Calculated properties

formula	space group	functional	ΔE$_{f}$ [eV/atom]
LaSF	#194	PBEsol+D3(BJ)	-3.22